First-principles data

With DSH, we obtain for Ba4AsI5 (C2/m, No. 12) (using the Pb4AsI5 cell parameters) a theoretical minimum direct energy gap of 2.467 eV.
With optB88-vdW, we obtain for Sn2Be2P3Sb (C2, No. 5) a theoretical minimum direct energy gap of 0.619 eV.
With DFT-LDA, we obtain for wurtzite GaN (P63mc) (+3% shear strain between [0001] and [1-100]) a theoretical minimum direct energy gap of 1.968 eV. When unstrained GaN (P63mc) is measured, the band gap is 3.44 eV (direct).
With r²SCAN, we obtain for AlGaPbS4 (P4/nbm, No. 125) a theoretical minimum direct energy gap of 2.494 eV.
With mTASK, we obtain for SnSSe (Pmn21) a theoretical minimum direct energy gap of 1.811 eV.
With PBE0-1/3+SOC, we obtain for Pt4Ti2HfAs4 (I-42m, No. 121) a theoretical minimum direct energy gap of 2.377 eV.
Calculations on rhombohedral S (R-3, No. 148) (P = 0.5 GPa) with HISS yield a theoretical minimum direct energy gap of 3.854 eV.
With HSE, we obtain for Sr2Cu2ZnO2S2 (I4/mmm) a theoretical minimum direct energy gap of 2.422 eV.